{"formula": "Si(SiH3)3-F + OH⁻ (Si-F cleavage in water, cluster model of halogen-etched Si)", "case": "4 extra explicit H2O, [etchant] = 1 M, associative pathway", "xc": "ωB97M-V/C-PCM//B3LYP-D4", "remark": "this method missed its lab check; the change with temperature is unreliable", "log10 of the Eyring rate per bond in s⁻¹ (80 °C, 1 mol/L of etchant)": 9.1}
{"formula": "the aqueous oxidation of the Si-Si bond of Si(OH)2-Si on an edge of a ten-atom cage cut from silicon and capped with H, as on a (100) face (a cluster model of silicon) by HO2⁻", "case": "3 further explicit waters, etchant at 1 mol/L, multistep oxidation", "xc": "LC-ωPBE-D3(BJ)/SMD//B3LYP-D4", "remark": "this method missed its lab check; the change with temperature is unreliable", "log10 of the Eyring rate per bond in s⁻¹ (80 °C, 1 mol/L of etchant)": 5.5}
{"formula": "oxidation of the Si-Si bond in the silicon cluster model Si(SiH3)2(OH)-SiH3 by Cl2 in aqueous solution", "case": "microsolvated by 3 additional waters, 1 mol/L etchant, concerted oxidation", "xc": "r2SCAN-D4/SMD//B3LYP-D4", "remark": "this method missed its lab check; the change with temperature is unreliable", "log10 of the Eyring rate per bond in s⁻¹ (80 °C, 1 mol/L of etchant)": 5.5}
{"formula": "wet chemical oxidation of the Ge-Si bond in SiGe (cluster model Ge(SiH3)3-SiH3) by aqueous H2O2", "case": "microsolvated by 3 additional waters, 1 mol/L etchant, concerted oxidation", "xc": "PBE0-D3(BJ)/SMD//B3LYP-D4", "remark": "this method missed its lab check; the change with temperature is unreliable; ωB97M-V's barriers for Ge and SiGe are far above those from measured etch rates", "log10 of the Eyring rate per bond in s⁻¹ (80 °C, 1 mol/L of etchant)": -5.3}
{"formula": "the aqueous cleavage of the Ge-H bond of GeH(GeH3)2-H (a cluster model of germanium) by water", "case": "no further explicit waters, etchant at 1 mol/L, direct path with no adduct", "xc": "PBE0-D3(BJ)/SMD//B3LYP-D4", "remark": "this method missed its lab check; the change with temperature is unreliable; ωB97M-V's barriers for Ge and SiGe are far above those from measured etch rates", "log10 of the Eyring rate per bond in s⁻¹ (80 °C, in pure water)": -18.3, "log10 of the Eyring rate per bond in s⁻¹ (160 °C, in pure water)": -13.3}
{"formula": "oxidative attack by H2O2 on the Si–H bond of SiHF2-H in water", "case": "reactants plus 3 explicit H2O, etchant conc. 1 M, multistep oxidative route", "xc": "LC-ωPBE-D3(BJ)/SMD//B3LYP-D4", "remark": "this method missed its lab check; the change with temperature is unreliable", "log10 of the Eyring rate per bond in s⁻¹ (80 °C, 1 mol/L of etchant)": -3.2}
{"formula": "hydrolytic Si–O cleavage facilitated by aqueous F⁻ in a Si(OH)2F-OSiH3 cluster representing SiO2", "case": "3 extra explicit H2O, [etchant] = 1 M, associative pathway", "xc": "PBE0-D3(BJ)/SMD//B3LYP-D4", "remark": "this method missed its lab check; the change with temperature is unreliable", "log10 of the Eyring rate per bond in s⁻¹ (80 °C, 1 mol/L of etchant)": 5.0}
{"formula": "the aqueous oxidation of the Si-H bond of SiH-H on an edge of a ten-atom cage cut from silicon and capped with H, as on a (100) face (a cluster model of silicon) by H2O2", "case": "3 further explicit waters, etchant at 1 mol/L, multistep oxidation", "xc": "r2SCAN-D4/SMD//B3LYP-D4", "remark": "this method missed its lab check; the change with temperature is unreliable", "log10 of the Eyring rate per bond in s⁻¹ (80 °C, 1 mol/L of etchant)": -2.6}